{"compound": "gaseous SiClI3", "system": "name: chlorotriiodosilane", "method": "binary-encounter-Bethe (BEB) theory on G0W0 levels//ωB97X-D3(BJ)", "remark": "not checked against measurements", "total electron-impact ionization cross section at 70 eV [Å²]": 22.2, "total electron-impact ionization cross section at 100 eV [Å²]": 20.3, "total electron-impact ionization cross section at 200 eV [Å²]": 14.8, "total electron-impact ionization cross section at 500 eV [Å²]": 8.09, "total electron-impact ionization cross section at 1000 eV [Å²]": 4.76}